Ir4CaSrGe4 [Cmmm, No. 65] by DFT-r2SCAN -> ρ 10.69 g/cm³, mean nearest-neighbor separation 2.613 Å, cell parameter a 5.910 Å, b-axis lattice constant 10.56 Å, unit-cell parameter c 5.912 Å, avg. distance from Sr to its 16 NNs 3.311 Å
NbW2TiC2 [Pm, No. 6] by DFT-r2SCAN -> ρ 11.45 g/cm³, mean nearest-neighbor separation 2.111 Å, cell parameter a 4.774 Å, b-axis lattice constant 3.063 Å, unit-cell parameter c 5.280 Å, β angle of the conventional unit cell 90.16 deg
Ba2Ag2O3 [C2/m] by DFT-r2SCAN -> ρ 5.616 g/cm³, mean nearest-neighbor separation 2.159 Å, cell parameter a 13.94 Å, b-axis lattice constant 4.022 Å, unit-cell parameter c 6.007 Å, β angle of the conventional unit cell 109.0 deg
LiSbF6 [Fm-3m, No. 225] by DFT-r2SCAN -> ρ 3.392 g/cm³, mean nearest-neighbor separation 1.905 Å, cell parameter a 7.804 Å, average of the 6 shortest interatomic distances from the Sb site 1.890 Å
La4TeSe3S2 [Pm] by r2SCAN+D3(BJ) -> ρ 4.972 g/cm³, mean nearest-neighbor separation 2.941 Å, cell parameter a 7.652 Å, b-axis lattice constant 4.421 Å, unit-cell parameter c 10.03 Å, β angle of the conventional unit cell 104.4 deg
AlCd2NO2 [Cmc21, No. 36] by DFT-r2SCAN -> ρ 5.959 g/cm³, mean nearest-neighbor separation 1.940 Å, cell parameter a 10.16 Å, b-axis lattice constant 5.966 Å, unit-cell parameter c 5.477 Å, average of the 4 shortest interatomic distances from the Cd site 2.233 Å
GaAl2SbAs2 [P1, No. 1] by DFT-HSE06 -> ρ 4.398 g/cm³, mean nearest-neighbor separation 2.492 Å, cell parameter a 7.130 Å, b-axis lattice constant 7.131 Å, unit-cell parameter c 7.918 Å, avg. distance from Sb to its 4 NNs 2.635 Å
Sc2C [I41/amd, No. 141] by DFT-r2SCAN -> ρ 3.242 g/cm³, mean nearest-neighbor separation 2.264 Å, cell parameter a 4.641 Å, unit-cell parameter c 9.697 Å, average of the 6 shortest interatomic distances from the C site 2.305 Å
Hg2Zn3CdS5Se [Cm, No. 8] by DFT-HSE06 -> ρ 5.660 g/cm³, mean nearest-neighbor separation 2.434 Å, cell parameter a 17.72 Å, b-axis lattice constant 4.011 Å, unit-cell parameter c 8.048 Å, β angle of the conventional unit cell 103.2 deg
AlZn2Pt [P4/mmm, No. 123] by DFT-r2SCAN -> ρ 10.33 g/cm³, mean nearest-neighbor separation 2.674 Å, cell parameter a 3.781 Å, unit-cell parameter c 3.967 Å, average of the 13 shortest interatomic distances from the Zn site 2.800 Å
AlSb, (001) biaxial strain, ε = -1.2% by DFT-r2SCAN -> ρ 4.233 g/cm³, mean nearest-neighbor separation 2.666 Å, shortest Sb–X distance (X in the first shell) 2.666 Å, longest Sb bond length in the first coordination shell 2.666 Å, strain along the (001) plane normal 1.126 %; vs experiment: unstrained AlSb (F-43m): density 4.18 g/cm³ (solid at its melting point)
CuSnSb2 [Cmmm] by DFT-PBEsol -> ρ 7.493 g/cm³, mean nearest-neighbor separation 2.666 Å, cell parameter a 5.690 Å, b-axis lattice constant 8.314 Å, unit-cell parameter c 3.989 Å, average of the 6 shortest interatomic distances from the Cu site 2.686 Å